1. Ga2SnS [I-42d]: PET-MAD-S 1.6 (machine-learned potential) ΔEf -0.2 eV per atom
2. Li4RaSb2 [R-3m]: LDA+SOC (remark: doubtful: it includes the strain energy of another functional's geometry) ΔEf -0.8 eV per atom
3. Mo2Si [I4/mcm]: optPBE-vdW ΔEf -0.2 eV per atom
4. TiAuIn [F-43m]: RPA@r²SCAN ΔEf -0.3 eV per atom
5. ZrSi [Pm-3m]: PBEsol ΔEf -0.4 eV per atom [measured: ZrSi (phase not stated): formation enthalpy = -155 kJ/mol (298 K)]
6. SrCaCu2As2 [P-3m1]: PET-OMat-S (machine-learned potential) ΔEf -0.8 eV per atom
7. ZnIn2SiO6 [R-3]: SCAN+rVV10 ΔEf -2.1 eV per atom
8. Sn2Si3C4Ge [I-4m2]: TM ΔEf 0.3 eV per atom